First-principles data

At the r2SCAN level, Ti$_{3}$SnO$_{8}$ (space group No. 71) shows a minimum Ti–O interatomic distance of 1.95 angstrom and a minimum Sn–O interatomic distance of 2.04 angstrom.
At the r2SCAN level, Bi$_{2}$Ta$_{3}$S$_{6}$ (space group No. 193) shows a minimum Ta–S interatomic distance of 2.46 angstrom and a minimum Bi–S interatomic distance of 2.83 angstrom.
According to r2SCAN+rVV10, BaYAgTe2S (space group Cmcm) has a minimum Ag–S interatomic distance of 2.57 angstrom, a minimum Ag–Te interatomic distance of 2.77 angstrom, a minimum Y–S interatomic distance of 2.87 angstrom and a minimum Ba–S interatomic distance of 3.23 angstrom.
At the r2SCAN+rVV10 level, Er$_{6}$CoBr$_{10}$ (space group No. 2) shows a minimum Er–Co interatomic distance of 2.46 angstrom and a minimum Er–Br interatomic distance of 2.74 angstrom.
At the r2SCAN level, NaBaPdH$_{3}$ (space group No. 194) shows a minimum Pd–H interatomic distance of 1.73 angstrom, a minimum Na–H interatomic distance of 2.33 angstrom and a minimum Ba–Pd interatomic distance of 3.03 angstrom.
According to r2SCAN, AgZnPO$_{4}$ (space group No. 14) has a minimum P–O interatomic distance of 1.53 angstrom, a minimum Zn–O interatomic distance of 1.94 angstrom and a minimum Ag–O interatomic distance of 2.29 angstrom.
At the r2SCAN+U level, Na$_{2}$MnSiO$_{4}$ (space group No. 7) shows a minimum Si–O interatomic distance of 1.64 angstrom, a minimum Mn–O interatomic distance of 2.03 angstrom and a minimum Na–O interatomic distance of 2.24 angstrom.
At the r2SCAN level, Bi$_{10}$O$_{12}$(SeO$_{4}$)$_{3}$ (space group No. 5) shows a minimum Se–O interatomic distance of 1.65 angstrom and a minimum Bi–O interatomic distance of 2.08 angstrom.
At the r2SCAN+rVV10 level, N$_{2}$O$_{4}$ (space group No. 2) shows a minimum N–O interatomic distance of 1.19 angstrom.
According to r2SCAN, Ba2RuOF6 (space group Cc) has a minimum Ru–O interatomic distance of 1.82 angstrom, a minimum Ru–F interatomic distance of 1.98 angstrom and a minimum Ba–F interatomic distance of 2.61 angstrom.
At the r2SCAN level, filled skutterudite LaFe$_{4}$As$_{12}$ (space group No. 204) shows a minimum Fe–As interatomic distance of 2.36 angstrom and a minimum La–As interatomic distance of 3.14 angstrom.
According to r2SCAN, CaFe2As2 (space group I4/mmm) has a minimum Fe–As interatomic distance of 2.42 angstrom and a minimum Ca–As interatomic distance of 3.20 angstrom.